{"formula": "orthorhombic CeNi", "sg": "Cmcm", "xc": "RPA@r²SCAN", "remark": "doubtful: it includes the strain energy of another functional's geometry", "E_f [eV per atom]": -0.27, "experiment": "formation enthalpy -0.314 eV/atom (298 K, high temperature calorimetry)"}
{"formula": "Mg3HgS4", "sg": "P-43m", "xc": "r²SCAN-L", "average volume per atom [A^3/atom]": 23.2}